First-principles data

HSE06 on r2SCAN+rVV10 geometries predicts that Ba,Mo co-doped antipolar orthorhombic Pbca HfO₂ with 3.12% Ba and 3.12% Mo on the cation sites (stress-free, one quasi-random Hf30BaMoO64 cell) (remark: not checked against measurements) has a highest filled level relative to the polar Pca21 phase's (aligned at the anions) of 0.11 eV and a lowest empty level relative to the polar Pca21 phase's (aligned at the anions) of -0.02 eV.

HSE06 on r2SCAN+rVV10 geometries predicts that Hf₀.₇₅Zr₀.₂₅O₂, orthorhombic Pbca, antipolar, V_O site fraction 6.25%, uncompensated (stress-free, one quasi-random Hf24Zr8O60 cell) (remark: not checked against measurements) has a highest filled level relative to the polar Pca21 phase's (aligned at the anions) of 0.04 eV and a lowest empty level relative to the polar Pca21 phase's (aligned at the anions) of 0.17 eV.

HSE06 on r2SCAN+rVV10 geometries predicts that antipolar Pbca ZrO₂ co-doped with 6.25% La on the cation sublattice and 3.12% H on the anion sublattice (stress-free, one quasi-random Zr30La2O62H2 cell) (remark: not checked against measurements) has a highest filled level relative to the polar Pca21 phase's (aligned at the anions) of -0.03 eV and a lowest empty level relative to the polar Pca21 phase's (aligned at the anions) of -0.16 eV.